Relaxed structures from a DFT study of a free-standing (111) film of 6 cation layers cut from polar orthorhombic (Pca21) Hf0.5Zr0.5O2; polar axis c, Hf and Zr in alternate planes, with 1 × (OH⁻ added on the positive face and H⁺ added on the negative face), doped with 2 La for Hf and 1 O vacancy per 45 Å² cell

They can include metastable forms, forms that only their symmetry keeps from distorting, and reference structures, such as a clean host or a free molecule. Many lattices were held, and may come from another functional. Learned potentials proposed many of the starting structures, and made any amorphous part.

A film (2 H, 10 Hf, 2 La, 48 O and 12 Zr atoms), relaxed in r2SCAN+rVV10:
74
Lattice="7.1419 0 0 3.5415 6.3552 0 0 0 32.6" pbc="T T F"
H 5.726 5.281 7.002
O 5.723 4.533 7.61
O 0.755 0.282 8.066
O 8.709 5.656 8.113
O 3.661 2.472 8.271
Zr 3.61 4.835 8.745
Hf 5.244 1.226 9.03
Zr 1.837 1.665 9.021
O 6.872 2.532 9.017
Hf 7.18 4.584 9.139
O 3.367 0.239 9.664
O 9.082 3.682 9.801
O 5.045 4.622 10.106
O 9.912 6.337 10.273
O 4.631 1.999 10.926
O 1.591 1.369 11.047
O 7.242 4.564 11.321
Zr 3.482 0.394 11.809
Zr 5.343 3.636 11.907
Hf 8.815 3.308 11.965
Hf 7.174 0.172 12.096
O 3.326 4.441 12.218
O 6.966 2.232 12.596
O 5.452 5.711 12.779
O 5.175 0.151 12.893
O 2.856 1.977 13.155
O 8.165 4.014 13.901
O 5.157 3.363 14.012
O 7.253 0.236 14.336
Zr 7.03 2.408 14.739
Zr 8.915 5.653 14.835
Hf 5.236 5.299 14.92
O 3.372 0.094 15.032
Hf 3.575 2.19 15.043
O 3.362 4.244 15.533
O 5.437 1.383 15.732
O 1.592 2.145 15.849
O 6.416 3.993 16.112
O 4.684 5.99 16.84
O 8.691 5.412 16.948
O 3.63 2.228 17.314
Zr 3.441 4.417 17.654
Zr 1.737 1.332 17.818
Hf 5.232 0.94 17.863
O 6.923 2.127 18.004
Hf 7.064 4.252 18.013
O 6.875 6.327 18.457
O 8.947 3.537 18.737
O 5.063 3.954 18.809
O 10.216 6.025 18.906
O 1.682 1.26 20.025
O 5.011 1.31 19.987
O 7.04 4.517 20.215
Zr 3.359 0.183 20.644
Hf 6.952 0.357 20.784
Zr 5.258 3.386 20.866
Hf 8.644 3.354 20.931
O 6.935 2.312 21.295
O 3.386 2.717 21.399
O 4.887 5.423 21.351
O 9.058 5.371 21.409
O 3.409 0.097 22.674
O 6.987 0.371 22.932
O 5.405 3.526 23.056
O 8.515 3.477 23.051
Zr 5.065 5.568 23.573
Zr 8.845 5.552 23.583
La 3.406 2.325 23.862
La 6.969 2.268 24.4
O 3.379 4.687 24.484
O 1.712 0.901 24.746
O 5.102 0.9 24.734
O 6.975 4.861 24.884
H 6.975 5.51 25.598

A film (2 H, 10 Hf, 2 La, 48 O and 12 Zr atoms), relaxed in r2SCAN+rVV10:
74
Lattice="7.1419 0 0 3.5415 6.3552 0 0 0 32.9" pbc="T T F"
H 5.725 5.283 6.985
O 5.721 4.534 7.591
O 0.752 0.283 8.049
O 8.705 5.659 8.094
O 3.656 2.472 8.252
Zr 3.606 4.838 8.727
Hf 5.238 1.228 9.013
Zr 1.833 1.667 9.005
O 6.867 2.533 9.004
Hf 7.176 4.585 9.122
O 3.363 0.24 9.65
O 9.077 3.685 9.783
O 5.042 4.622 10.088
O 9.908 6.337 10.256
O 4.626 2 10.91
O 1.587 1.371 11.032
O 7.238 4.566 11.307
Zr 3.477 0.395 11.795
Hf 8.81 3.31 11.95
Zr 5.338 3.636 11.891
Hf 7.168 0.173 12.078
O 3.322 4.442 12.199
O 6.961 2.234 12.58
O 5.446 5.713 12.762
O 5.171 0.154 12.879
O 2.85 1.978 13.14
O 8.166 4.016 13.887
O 5.15 3.364 13.995
O 7.247 0.234 14.322
Zr 7.026 2.407 14.722
Zr 8.907 5.66 14.827
Hf 5.232 5.3 14.9
O 3.368 0.095 15.01
Hf 3.567 2.188 15.029
O 3.357 4.246 15.523
O 5.432 1.394 15.724
O 1.582 2.141 15.841
O 6.421 3.991 16.088
O 4.704 5.985 16.828
O 8.682 5.436 16.939
O 3.613 2.215 17.298
Zr 3.44 4.419 17.631
Zr 1.736 1.327 17.82
Hf 5.217 0.961 17.875
O 6.927 2.13 18.012
Hf 7.06 4.257 17.982
O 6.868 6.313 18.489
O 8.952 3.556 18.702
O 5.06 3.928 18.767
O 10.231 6.042 18.875
O 1.715 1.322 20.044
O 4.983 1.34 19.988
O 7.041 4.445 20.192
Zr 3.352 0.095 20.687
Hf 6.987 0.31 20.753
Zr 5.24 3.392 20.845
Hf 8.656 3.347 20.888
O 4.94 5.425 21.192
O 6.933 2.264 21.413
O 3.388 2.865 21.45
O 9.014 5.414 21.362
O 3.462 0.198 22.738
O 7.009 0.312 22.896
O 8.425 3.544 22.966
O 5.428 3.494 23.083
Zr 8.83 5.615 23.592
Zr 6.93 2.175 23.704
La 3.357 2.459 23.93
La 5.187 5.611 24.106
O 5.307 1.18 24.576
O 3.128 4.675 24.669
O 1.358 1.511 24.8
O 7.317 4.857 25.064
H 7.746 4.728 25.915

A film (2 H, 10 Hf, 2 La, 48 O and 12 Zr atoms), relaxed in r2SCAN+rVV10:
74
Lattice="7.1419 0 0 3.5415 6.3552 0 0 0 33" pbc="T T F"
H 5.727 5.236 7.012
O 5.723 4.488 7.619
O 0.754 0.237 8.076
O 8.709 5.61 8.123
O 3.661 2.426 8.279
Zr 3.612 4.788 8.753
Hf 5.243 1.18 9.04
Zr 1.837 1.62 9.03
O 6.87 2.487 9.031
Hf 7.18 4.538 9.15
O 3.366 0.194 9.674
O 9.081 3.637 9.809
O 5.044 4.575 10.116
O 9.91 6.291 10.284
O 4.627 1.954 10.938
O 1.591 1.323 11.057
O 7.241 4.52 11.333
Zr 3.479 0.347 11.819
Zr 5.341 3.588 11.919
Hf 8.814 3.262 11.975
Hf 7.171 0.126 12.106
O 3.324 4.395 12.228
O 6.965 2.186 12.607
O 5.448 5.665 12.788
O 5.173 0.106 12.904
O 2.849 1.929 13.168
O 8.169 3.965 13.912
O 5.151 3.313 14.022
O 0.106 0.186 14.35
Zr 7.03 2.358 14.752
Zr 8.909 5.608 14.845
Hf 5.236 5.25 14.926
O 3.373 0.045 15.033
Hf 3.561 2.138 15.058
O 3.361 4.198 15.547
O 5.432 1.344 15.753
O 1.582 2.096 15.873
O 6.424 3.942 16.111
O 4.719 5.936 16.849
O 8.683 5.38 16.958
O 3.609 2.167 17.332
Zr 3.434 4.372 17.652
Hf 5.219 0.911 17.879
Zr 1.729 1.271 17.867
O 6.922 2.094 18.037
Hf 7.061 4.209 18.008
O 6.891 6.263 18.516
O 8.951 3.517 18.75
O 5.049 3.91 18.794
O 10.256 6.02 18.87
O 4.996 1.302 20.009
O 1.723 1.25 20.064
O 7.003 4.381 20.221
Zr 3.4 0.036 20.706
Hf 6.942 0.26 20.767
Zr 5.252 3.326 20.854
Hf 8.669 3.313 20.936
O 4.902 5.386 21.326
O 8.967 5.356 21.283
O 6.948 2.206 21.437
O 3.399 2.82 21.479
O 3.321 0.17 22.752
O 6.97 0.255 22.908
O 5.52 3.545 23.002
O 8.495 3.403 23.077
Zr 5.069 5.568 23.626
Zr 6.989 2.106 23.719
La 3.436 2.407 23.967
La 8.705 5.545 24.05
O 1.472 1.152 24.617
O 3.618 4.627 24.684
O 5.421 1.435 24.791
O 6.589 4.903 25.108
H 6.207 4.845 25.988

A film (2 H, 10 Hf, 2 La, 48 O and 12 Zr atoms), relaxed in r2SCAN+rVV10:
74
Lattice="7.1419 0 0 3.5415 6.3552 0 0 0 33.2" pbc="T T F"
H 5.68 5.16 7.004
O 5.684 4.393 7.587
O 0.737 0.138 8.025
O 8.677 5.503 8.081
O 3.623 2.351 8.234
Zr 3.586 4.695 8.715
O 6.862 2.391 8.926
Hf 5.226 1.092 8.965
Zr 1.8 1.541 8.974
Hf 7.138 4.436 9.118
O 3.326 0.107 9.601
O 9.046 3.557 9.789
O 5.021 4.47 10.094
O 9.902 6.197 10.21
O 4.685 1.835 10.849
O 1.549 1.269 11.018
O 7.173 4.402 11.321
Zr 3.449 0.264 11.722
Hf 8.776 3.171 11.933
Zr 5.252 3.503 11.923
Hf 7.079 0.065 12.053
O 3.308 4.328 12.164
O 6.865 2.122 12.526
O 5.386 5.738 12.8
O 8.595 6.142 12.842
O 3.133 1.906 12.984
O 8.409 3.554 14.02
O 5.334 3.481 14.132
O 7.032 0.275 14.267
Zr 6.929 2.265 14.714
Hf 3.394 2.437 14.926
Zr 8.815 5.513 14.87
Hf 5.038 5.483 14.959
O 3.326 4.408 15.222
O 1.85 1.221 15.412
O 4.953 1.231 15.394
O 6.941 5.16 15.625
O 6.961 2.648 16.766
O 4.868 5.407 17.051
O 8.983 5.409 17.084
O 3.395 2.697 17.17
Zr 6.993 4.589 17.692
La 1.58 1.334 17.9
La 5.197 1.38 17.937
Zr 3.338 4.481 18.301
O 6.946 6.329 18.793
O 8.574 3.611 18.891
O 5.406 3.766 18.875
O 6.899 0.093 19.12
O 1.701 1.357 20.3
O 4.778 1.677 20.268
O 3.362 4.281 20.572
O 7.137 4.531 20.784
Zr 3.45 0.281 20.946
Zr 5.371 3.5 21.007
Hf 7.155 0.21 21.136
Hf 8.739 3.269 21.117
O 6.965 2.149 21.77
O 5.21 5.614 21.836
O 8.845 6.146 21.946
O 3 2.04 22.28
O 5.205 3.395 23.129
O 8.283 3.861 23.135
O 7.256 0.235 23.508
Hf 5.144 5.22 23.946
Zr 8.905 5.679 23.925
Zr 7.073 2.318 24.007
O 6.868 6.308 24.015
Hf 3.455 2.229 24.183
O 5.278 1.346 24.745
O 3.34 4.344 24.699
O 1.627 1.954 24.998
O 6.335 3.964 25.31
H 6.654 4.145 26.196

A film (2 H, 10 Hf, 2 La, 48 O and 12 Zr atoms), relaxed in r2SCAN+rVV10:
74
Lattice="7.1419 0 0 3.5415 6.3552 0 0 0 33.1" pbc="T T F"
H 5.706 5.178 6.979
O 5.712 4.41 7.562
O 0.757 0.152 8.002
O 8.705 5.516 8.055
O 3.65 2.367 8.207
Zr 3.611 4.707 8.691
Hf 5.255 1.106 8.939
Zr 1.825 1.555 8.948
O 6.888 2.408 8.9
Hf 7.166 4.452 9.093
O 3.353 0.123 9.572
O 9.074 3.571 9.765
O 5.048 4.488 10.069
O 9.924 6.213 10.189
O 4.712 1.851 10.823
O 1.576 1.282 10.99
O 7.202 4.422 11.297
Zr 3.478 0.279 11.693
Hf 8.803 3.183 11.909
Zr 5.281 3.52 11.896
Hf 7.102 0.085 12.033
O 3.336 4.346 12.145
O 6.897 2.148 12.498
O 5.412 5.757 12.779
O 8.62 6.159 12.821
O 3.157 1.917 12.953
O 8.472 3.554 14.008
O 5.34 3.494 14.098
O 7.056 0.303 14.246
Zr 6.948 2.295 14.699
Hf 3.404 2.467 14.89
Hf 5.073 5.513 14.926
Zr 8.834 5.539 14.853
O 3.362 4.445 15.253
O 1.886 1.23 15.406
O 4.959 1.252 15.373
O 6.964 5.138 15.564
O 6.981 2.653 16.729
O 4.946 5.425 17.047
O 3.409 2.714 17.143
O 8.973 5.448 17.058
Zr 6.975 4.604 17.692
La 1.61 1.394 17.919
La 5.21 1.399 17.929
Zr 3.382 4.524 18.143
O 3.413 0.026 18.767
O 5.491 3.663 18.873
O 8.457 3.668 18.888
O 6.985 0.175 19.027
O 3.399 4.155 20.15
O 1.788 1.478 20.415
O 5.043 1.466 20.451
O 6.971 4.618 20.844
Zr 3.402 0.298 20.978
Hf 6.989 0.454 21.022
Hf 8.75 3.547 21.046
Zr 5.195 3.55 21.049
O 7.013 2.332 21.798
O 4.89 5.642 21.768
O 9.055 5.597 21.76
O 3.37 2.689 22.12
O 3.426 0.131 23.056
O 5.494 3.734 23.325
O 6.979 0.416 23.409
O 8.454 3.74 23.391
Zr 6.968 2.39 23.898
Hf 5.159 5.726 23.853
Zr 8.751 5.733 23.851
Hf 3.403 2.633 24.072
O 1.759 1.488 24.661
O 5.065 1.528 24.681
O 3.438 4.599 24.701
O 6.883 5.111 25.204
H 6.865 5.401 26.121

A film (2 H, 10 Hf, 2 La, 48 O and 12 Zr atoms), relaxed in r2SCAN+rVV10:
74
Lattice="7.1419 0 0 3.5415 6.3552 0 0 0 33.1" pbc="T T F"
H 5.764 5.265 6.995
O 5.765 4.497 7.576
O 0.805 0.24 7.97
O 8.76 5.565 8.069
O 3.683 2.438 8.182
Zr 3.66 4.801 8.678
Hf 5.327 1.18 8.921
Zr 1.88 1.634 8.935
O 6.954 2.491 8.873
Hf 7.224 4.522 9.108
O 3.388 0.196 9.562
O 9.136 3.633 9.802
O 5.079 4.568 10.067
O 10.023 6.313 10.175
O 4.78 1.93 10.742
O 1.591 1.367 11.001
O 7.25 4.495 11.312
Zr 3.494 0.343 11.673
Hf 8.829 3.229 11.92
Zr 5.227 3.578 11.856
Hf 7.14 0.201 12.066
O 3.291 4.491 12.205
O 6.914 2.297 12.598
O 5.162 0.044 12.729
O 5.439 5.79 12.745
O 3.298 2.077 12.818
O 5.204 3.561 14.01
O 8.68 3.291 14.218
O 7.272 0.451 14.403
Zr 3.476 2.452 14.85
Zr 6.832 2.49 14.777
La 8.671 5.611 14.931
O 3 0.516 15.048
Hf 5.135 5.48 14.983
O 5.229 1.603 15.644
O 3.513 4.346 15.748
O 6.675 4.329 15.967
O 4.714 6.054 17.012
O 3.133 2.33 17.185
O 8.763 5.384 17.276
O 7.298 2.319 17.355
Zr 3.432 4.493 17.845
La 5.214 1.313 18.009
Hf 7.224 4.304 18.107
Zr 1.704 1.264 18.169
O 5.227 3.798 18.72
O 6.832 6.277 18.823
O 8.968 3.504 19.028
O 10.425 6.217 19.209
O 1.631 1.248 20.262
O 4.575 1.74 20.265
O 7.121 4.325 20.444
Zr 3.433 0.171 20.921
Zr 5.323 3.417 21.045
Hf 0.025 0.018 21.192
Hf 8.763 3.158 21.155
O 3.355 4.244 21.166
O 6.906 2.021 21.749
O 5.374 5.524 21.88
O 8.734 6.131 21.941
O 2.83 1.803 22.354
O 5.128 3.231 23.123
O 8.086 3.826 23.077
O 0.092 0.075 23.476
Zr 8.856 5.548 23.922
Zr 7.001 2.177 23.973
Hf 5.109 5.057 23.966
Hf 3.394 2.056 24.213
O 6.807 6.161 24.244
O 5.259 1.191 24.72
O 3.257 4.202 24.669
O 1.542 1.902 24.991
O 6.196 3.754 25.327
H 6.673 4.05 26.105

A film (2 H, 10 Hf, 2 La, 48 O and 12 Zr atoms), relaxed in r2SCAN+rVV10:
74
Lattice="7.1419 0 0 3.5415 6.3552 0 0 0 33.1" pbc="T T F"
H 5.674 5.134 6.982
O 5.679 4.367 7.565
O 0.725 0.11 8.01
O 8.672 5.474 8.06
O 3.619 2.324 8.216
Zr 3.578 4.665 8.697
Hf 5.222 1.063 8.944
O 6.855 2.365 8.905
Zr 1.793 1.513 8.956
Hf 7.132 4.409 9.096
O 3.321 0.08 9.578
O 9.041 3.529 9.769
O 5.015 4.445 10.073
O 9.891 6.169 10.195
O 4.679 1.807 10.828
O 1.542 1.239 10.996
O 7.168 4.377 11.3
Zr 3.444 0.235 11.7
Hf 8.77 3.141 11.912
Zr 5.247 3.475 11.897
Hf 7.069 0.041 12.038
O 3.303 4.302 12.149
O 6.863 2.104 12.501
O 5.379 5.714 12.783
O 8.587 6.113 12.824
O 3.124 1.874 12.956
O 8.438 3.51 14.011
O 5.305 3.45 14.101
O 7.022 0.258 14.249
Zr 6.912 2.25 14.7
Hf 3.371 2.423 14.892
Hf 5.039 5.468 14.928
Zr 8.801 5.493 14.857
O 3.328 4.4 15.258
O 1.853 1.185 15.406
O 4.926 1.208 15.373
O 6.93 5.093 15.565
O 6.947 2.609 16.729
O 4.913 5.38 17.049
O 3.376 2.668 17.144
O 8.939 5.403 17.059
Zr 6.942 4.56 17.692
La 1.577 1.349 17.918
La 5.178 1.354 17.927
Zr 3.348 4.478 18.141
O 6.922 6.337 18.765
O 5.458 3.617 18.872
O 8.426 3.623 18.886
O 6.953 0.13 19.024
O 3.367 4.113 20.149
O 1.757 1.433 20.412
O 5.013 1.42 20.446
O 6.941 4.572 20.841
Zr 3.372 0.252 20.975
Hf 6.959 0.407 21.017
Zr 5.164 3.504 21.045
Hf 8.719 3.502 21.044
O 6.98 2.287 21.791
O 4.861 5.597 21.764
O 9.025 5.552 21.757
O 3.342 2.639 22.114
O 3.397 0.084 23.054
O 5.462 3.688 23.32
O 6.951 0.371 23.404
O 8.426 3.693 23.38
Hf 5.131 5.682 23.848
Zr 8.724 5.686 23.849
Zr 6.939 2.346 23.89
Hf 3.376 2.586 24.066
O 1.731 1.443 24.656
O 5.037 1.482 24.675
O 3.406 4.553 24.695
O 6.857 5.057 25.197
H 6.84 5.336 26.118

A film (2 H, 10 Hf, 2 La, 48 O and 12 Zr atoms), relaxed in r2SCAN+rVV10:
74
Lattice="7.1419 0 0 3.5415 6.3552 0 0 0 33.1" pbc="T T F"
H 6.142 5.662 7.021
O 5.654 5.504 7.835
O 3.603 2.271 8.271
O 8.578 5.733 8.256
O 6.633 2.621 8.701
La 3.461 4.535 8.776
La 1.573 1.371 9.128
Zr 5.103 1.253 9.229
Zr 7.104 4.587 9.405
O 8.86 3.591 10.027
O 3.481 0.202 10.09
O 6.682 0.247 10.282
O 5.188 4.593 10.256
O 4.644 2.071 11.16
O 1.637 1.386 11.429
O 7.236 4.575 11.649
Zr 3.475 0.44 12.136
Hf 8.81 3.323 12.214
Zr 5.34 3.695 12.153
Hf 7.189 0.236 12.291
O 3.316 4.515 12.264
O 6.946 2.281 12.863
O 5.421 5.746 13.046
O 5.227 0.176 13.106
O 2.93 2.088 13.431
O 8.224 4.059 14.166
O 5.167 3.453 14.279
O 7.266 0.289 14.578
Zr 7.048 2.471 14.988
Zr 8.943 5.715 15.092
Hf 5.241 5.372 15.193
O 3.394 0.157 15.267
Hf 3.611 2.277 15.314
O 3.389 4.317 15.831
O 5.462 1.44 15.977
O 1.614 2.198 16.09
O 6.445 4.065 16.366
O 4.64 6.086 17.128
O 8.727 5.47 17.21
O 3.679 2.304 17.547
Zr 3.461 4.493 17.964
Hf 5.259 1.031 18.126
Zr 1.798 1.393 18.056
Hf 7.157 4.285 18.244
O 6.937 2.176 18.262
O 6.943 6.33 18.768
O 9.007 3.47 18.93
O 5.169 4.213 19.041
O 10.01 6.09 19.308
O 4.665 1.721 20.074
O 1.619 1.148 20.182
O 7.227 4.33 20.487
Zr 3.472 0.155 20.885
Zr 5.364 3.38 21.007
Hf 8.793 3.075 21.128
O 3.352 4.193 21.205
Hf 3.579 6.324 21.181
O 6.951 1.983 21.731
O 5.414 5.487 21.858
O 8.739 6.181 21.966
O 2.917 1.748 22.275
O 8.161 3.768 23.043
O 5.168 3.192 23.103
O 0.119 0.032 23.444
Zr 7.036 2.139 23.947
Hf 5.147 5.023 23.936
Zr 8.885 5.507 23.902
Hf 3.451 2.021 24.167
O 6.848 6.126 24.214
O 5.298 1.159 24.713
O 3.307 4.158 24.651
O 1.596 1.849 24.932
O 6.262 3.725 25.292
H 6.726 4.017 26.079

A film (2 H, 10 Hf, 2 La, 48 O and 12 Zr atoms), relaxed in r2SCAN+rVV10:
74
Lattice="7.1419 0 0 3.5415 6.3552 0 0 0 33" pbc="T T F"
H 2.004 0.209 6.987
O 4.998 6.328 7.741
O 3.178 2.318 8.147
O 8.495 5.515 8.132
O 7.205 2.607 8.476
La 3.446 4.643 8.59
La 5.176 1.433 8.99
Zr 1.661 1.549 9.244
Zr 7.274 4.512 9.399
O 5.314 3.995 9.89
O 3.267 0.155 9.96
O 6.979 0.207 10.146
O 8.995 3.593 10.093
O 4.652 1.933 11.277
O 1.663 1.451 11.353
O 7.235 4.572 11.581
Zr 3.482 0.41 12.037
Zr 5.356 3.641 12.051
Hf 7.207 0.23 12.206
Hf 8.852 3.337 12.222
O 3.394 4.484 12.155
O 6.961 2.259 12.802
O 5.409 5.729 12.937
O 5.258 0.051 13.012
O 2.882 2.047 13.407
O 8.215 4.035 14.136
O 5.169 3.414 14.193
O 7.281 0.268 14.515
Zr 7.051 2.438 14.931
Zr 8.957 5.7 15.03
Hf 5.246 5.336 15.111
O 3.398 0.119 15.193
Hf 3.61 2.246 15.26
O 3.393 4.288 15.757
O 5.463 1.403 15.912
O 1.612 2.175 16.044
O 6.424 4.026 16.306
O 8.725 5.432 17.147
O 4.643 6.05 17.056
O 3.681 2.269 17.485
Zr 3.462 4.457 17.897
Zr 1.794 1.354 17.994
Hf 5.257 0.992 18.067
O 6.933 2.141 18.201
Hf 7.154 4.248 18.178
O 6.942 6.293 18.705
O 9.008 3.434 18.868
O 5.165 4.18 18.979
O 10.014 6.053 19.243
O 4.664 1.683 20.011
O 1.619 1.111 20.12
O 7.225 4.292 20.422
Zr 3.471 0.117 20.823
Zr 5.362 3.342 20.943
Hf 8.792 3.039 21.064
O 3.351 4.157 21.145
Hf 3.579 6.288 21.118
O 6.95 1.946 21.668
O 5.415 5.45 21.796
O 8.739 6.144 21.902
O 2.917 1.711 22.211
O 5.168 3.154 23.039
O 8.16 3.732 22.98
O 3.662 6.35 23.379
Zr 8.886 5.469 23.837
Zr 7.036 2.102 23.885
Hf 5.147 4.985 23.872
Hf 3.451 1.983 24.103
O 6.848 6.089 24.153
O 3.307 4.122 24.587
O 5.298 1.121 24.651
O 1.596 1.812 24.868
O 6.262 3.688 25.229
H 6.729 3.983 26.013

A film (2 H, 10 Hf, 2 La, 48 O and 12 Zr atoms), relaxed in r2SCAN+rVV10:
74
Lattice="7.1419 0 0 3.5415 6.3552 0 0 0 33.3" pbc="T T F"
H 4.404 5.743 6.976
O 4.521 5.86 7.921
O 3.467 2.799 8.425
O 8.75 5.452 8.511
O 7.049 2.84 8.687
La 5.237 1.481 9.223
La 1.677 1.468 9.275
Zr 3.389 4.632 9.292
Zr 7.314 4.563 9.709
O 3.442 0.187 10.195
O 5.221 4.289 10.266
O 9.055 3.677 10.433
O 6.858 0.103 10.518
O 4.664 2.02 11.522
O 1.664 1.421 11.654
O 7.244 4.567 11.873
Zr 3.512 0.449 12.3
Zr 5.366 3.677 12.398
Hf 7.234 0.244 12.546
Hf 8.863 3.312 12.535
O 3.394 4.501 12.553
O 6.978 2.275 13.123
O 5.247 0.116 13.335
O 5.462 5.752 13.265
O 2.93 2.05 13.704
O 8.236 4.047 14.439
O 5.195 3.435 14.516
O 7.297 0.281 14.827
Zr 7.07 2.456 15.253
Zr 8.969 5.713 15.335
Hf 5.269 5.36 15.431
O 3.417 0.14 15.54
Hf 3.633 2.26 15.571
O 3.415 4.304 16.07
O 5.486 1.421 16.226
O 1.637 2.191 16.351
O 6.449 4.044 16.62
O 4.66 6.071 17.371
O 8.75 5.448 17.458
O 3.705 2.288 17.797
Zr 3.485 4.475 18.207
Zr 1.822 1.373 18.307
Hf 5.281 1.009 18.378
O 6.958 2.158 18.511
Hf 7.179 4.266 18.492
O 6.965 6.311 19.018
O 9.031 3.451 19.179
O 5.19 4.198 19.291
O 10.034 6.07 19.556
O 4.687 1.7 20.322
O 1.642 1.128 20.432
O 7.249 4.31 20.734
Zr 3.494 0.135 21.137
Zr 5.385 3.36 21.252
Hf 8.815 3.055 21.376
Hf 3.602 6.304 21.429
O 3.374 4.174 21.456
O 6.973 1.963 21.979
O 5.437 5.467 22.107
O 8.762 6.161 22.214
O 2.94 1.728 22.522
O 5.191 3.172 23.35
O 8.184 3.749 23.292
O 0.142 0.011 23.691
Zr 8.909 5.485 24.148
Zr 7.058 2.119 24.196
Hf 5.17 5.002 24.184
Hf 3.474 2 24.415
O 6.872 6.105 24.461
O 3.33 4.138 24.901
O 5.321 1.138 24.961
O 1.619 1.827 25.177
O 6.285 3.705 25.541
H 6.753 4 26.324
